Crystal	Case	Functional	Remark	Largest harmonic wavenumber of the hydrogen vibrations [cm⁻¹]	net atomic charge of H from Bader analysis [e]
a-In-Ga-O (In:Ga = 1:2) containing an H_i defect	charge -1, with H bonded to In at 1.75 Å, In at 1.98 Å, and 2.38 Å from the nearest O	DFT (r2SCAN)	a learned potential made the glass; this method's wavenumbers just missed their lab check	1797	-0.40